DFT results

| crystal | space group | system | theory | remark | specific surface energy [J m⁻²] |
|---|---|---|---|---|---|
| trigonal CsCu<sub>3</sub>O<sub>2</sub> | P-3m1 | (0001) surface | r2SCAN+U | may be polar | 0.73 |
| orthorhombic Mg<sub>3</sub>Ni<sub>2</sub>Sc<sub>2</sub> | Cmmm | (111) surface, non-spin-polarized | r²SCAN | - | 1.14 |
| CuAlOTe | P4/nmm | (101) surface | r²SCAN | perhaps lowered by a distortion | 0.32 |
| filled beta-Mn-type Mo<sub>3</sub>NPd<sub>2</sub> | - | (221) surface | r²SCAN | - | 2.47 |
| low-temperature Al<sub>11</sub>Mn<sub>4</sub> | - | (10-1) surface | r²SCAN | - | 1.47 |
| Sm₃CuSiS₇ | P6₃ | (10-10) slab | r2SCAN+rVV10 | - | 0.87 |
| Fe13Co3 | P4/mmm | (211) surface | r²SCAN | - | 2.74 |
| orthorhombic BHo<sub>4</sub>S<sub>3</sub> | Cmmm | (201) surface | r²SCAN | - | 0.86 |
| rhombohedral Co<sub>9</sub>HoMg<sub>2</sub> | R-3m | (11-20) surface | r²SCAN | - | 1.92 |
| orthorhombic AsMgPSn | I2<sub>1</sub>2<sub>1</sub>2<sub>1</sub> | (110) surface | r2SCAN+rVV10 | - | 0.84 |
| rhombohedral perovskite AlLaO<sub>3</sub> | - | (10-14) surface | r²SCAN | - | 1.50 |
| rhombohedral O<sub>6</sub>PtSr<sub>3</sub>Zn | R-3c | (11-20) surface | r2SCAN+rVV10 | - | 1.23 |